Simulation summary

Q: What does DFT (r2SCAN) give for a Ga atom (bonded to 4 O; 3.04 Å from the defect) at interstitial H (charge -1; as H on metal; nearest metals Ga at 1.6 Å, In at 2.3 Å, Zn at 2.7 Å, Ga at 3.0 Å and Ga at 3.0 Å) in amorphous InGaZnO4 with a low mass density of 4.75 g cm⁻³ (remark: such values missed their lab check; a learned potential made the glass; usually not the lowest form at this charge; includes a lasting rearrangement of the glass)?
A: The gallium-71 quadrupolar coupling C_Q is 9.6 MHz and the ηQ is 0.82.